DFT (PBEsol) gives the (001) face of PdNiSi2 (P21/m) (17.5 Å film) an average nearest-neighbour interatomic distance of 2.313 Å, a film thickness t from the outermost nuclear positions of 16.33 Å and a separation of the closest pair of atoms of 2.267 Å.

r2SCAN meta-GGA gives Pb2SnSe3 (Immm) an atomic volume of 29 Å^3/atom.

RPBE predicts that the (100) surface of D022-TiGa3 (I4/mmm) (7.5 Å film) has an E_vac − EF of 4.2 eV.

DFT (PBEsol) predicts that LuIn3 (Pm-3m) has a density of states within about 0.2 eV of the Fermi energy of 0.421 states/eV per atom.

r2SCAN+D3(BJ) predicts that an atomically thin sheet of SnGeS4 (P2/m) (1 layer) has an EA of 5.6 eV.

r2SCAN meta-GGA predicts that Fe6GaBi (P-6m2) has a density of states within about 0.4 eV of the Fermi energy of 0.506 states/eV per atom, a spin polarisation in the vicinity of the Fermi level of -31.28 % and a maximum atom-resolved spin moment of 2.671 μB.

RPBE gives Pb5S4Se (I4/mmm) a calculated electronic band gap of 0.2 eV.

DFT (PBEsol) predicts that LaBiPb2 (P4/mmm) has an ω_max(Γ) of the simulation cell of 118.0 cm⁻¹.